{"compound": "Mo2S3Se", "space_group": "Pmc21, orthorhombic", "system": "sheet, 2 monolayers", "method": "HSE06+D3", "avg. NN distance r_NN [Å]": 2.400, "distance between the outermost atomic planes [Å]": 9.632, "average layer-to-layer distance [Å]": 6.381}
{"compound": "CrCdTlCl6", "space_group": "P312, trigonal", "system": "(11-20) slab, film 13.0 angstroms in thickness", "method": "HSE", "avg. NN distance r_NN [Å]": 2.436, "height difference between the highest and lowest nuclei in the film [Å]": 12.90, "minimum interatomic distance [Å]": 2.242}
{"compound": "La2OS2", "space_group": "Cmc21", "system": "(010) surface, 22.9 Å film", "method": "HSE", "avg. NN distance r_NN [Å]": 2.570, "height difference between the highest and lowest nuclei in the film [Å]": 21.50, "minimum interatomic distance [Å]": 2.229}
{"compound": "beta-nickel(II) sulfide", "system": "(11-20) slab, film 14.1 angstroms in thickness", "method": "r²SCAN", "avg. NN distance r_NN [Å]": 2.208, "height difference between the highest and lowest nuclei in the film [Å]": 12.95, "minimum interatomic distance [Å]": 2.166}
{"compound": "ZnLa3N", "system": "(11-20) film, roughly 11 angstroms thick, using the ordered phase's crystallographic axes, outermost lanthanum atoms replaced by neodymium", "method": "GGA-PBEsol", "avg. NN distance r_NN [Å]": 2.567, "distance between the outermost atomic planes [Å]": 9.354, "substituent–host nearest-neighbor distance in the film [Å]": 2.257}
{"compound": "Zn3Au2Ni", "system": "(101) film, roughly 9 angstroms thick, using the ordered phase's crystallographic axes, outermost gold atoms replaced by palladium", "method": "GGA-PBEsol", "avg. NN distance r_NN [Å]": 2.495, "distance between the outermost atomic planes [Å]": 7.223, "substituent–host nearest-neighbor distance in the film [Å]": 2.520}
{"compound": "Cu2AuLa", "system": "(11-20) film, roughly 9 angstroms thick, using the ordered phase's crystallographic axes, outermost gold atoms replaced by platinum", "method": "GGA-PBEsol", "avg. NN distance r_NN [Å]": 2.588, "distance between the outermost atomic planes [Å]": 6.345, "substituent–host nearest-neighbor distance in the film [Å]": 2.501}
{"compound": "PtSnSe", "system": "(100) film, about 9 Å thick, with Si for the outermost Sn", "method": "GGA-PBEsol", "avg. NN distance r_NN [Å]": 2.446, "distance between the outermost atomic planes [Å]": 7.811, "substituent–host nearest-neighbor distance in the film [Å]": 2.275}